Formula  Symmetry  System  Theory  Result
Li2CeMgSe4  P2/m  -  r2SCAN meta-GGA  rms displacement at 298 K (Li, a) 0.173 Å; rms displacement at 298 K (Li, b) 0.225 Å; rms displacement at 298 K (Li, c) 0.189 Å; rms displacement at 298 K (Ce, a) 0.104 Å; rms displacement at 298 K (Ce, b) 0.082 Å; rms displacement at 298 K (Ce, c) 0.095 Å
MnPO4·H2O  C2/c  -  r2SCAN+U  vibrational free energy (50 K) 140 meV/atom; vibrational free energy (100 K) 139 meV/atom; vibrational free energy (200 K) 133 meV/atom; vibrational free energy (298 K) 122 meV/atom; vibrational free energy (600 K) 62 meV/atom; vibrational free energy (1000 K) -65 meV/atom
selenium(IV) oxide  P212121  electrons in the conduction band  HSE06+SOC  Seebeck coefficient at 900 K (doping 1e+18 per cm³) -800 μV/K; Seebeck coefficient at 900 K (doping 1e+19 per cm³) -602 μV/K; Seebeck coefficient at 900 K (doping 1e+20 per cm³) -404 μV/K; Seebeck coefficient at 900 K (doping 1e+21 per cm³) -209 μV/K
SrSc2S4  Pnma  electrons in the conduction band  r2SCAN+SOC  Seebeck coefficient at 600 K (doping 1e+18 per cm³) -553 μV/K; Seebeck coefficient at 600 K (doping 1e+19 per cm³) -356 μV/K; Seebeck coefficient at 600 K (doping 1e+20 per cm³) -172 μV/K; Seebeck coefficient at 600 K (doping 1e+21 per cm³) -67 μV/K